Computed values

Within BEEF-vdW on rev-vdW-DF2 geometries, an ordered monolayer of the phosphonic acid C2H7O3P (R-PO(OH)2 → RPO3H* + ½ H2, R = ethyl) on pristine Mo(110) (remark: this kind of calculation missed its lab check) is found to have a coverage Γ of lowest E per molecule (tested at 3.58, 4.09 and 4.77) of 4.77 molecules/nm².